## one more I atom on NiSi(111) with Ni/Si termination and 6.0 I per nm² already adsorbed, supercell area of 1.16 nm²
rev-vdW-DF2 results
remark: the surface itself rearranges; the layer rearranges into a higher form than its reference, and a lower one may exist
nearest surface Si distance from adsorbate I: 2.61 Å
nearest surface Ni distance from adsorbate I: 2.68 Å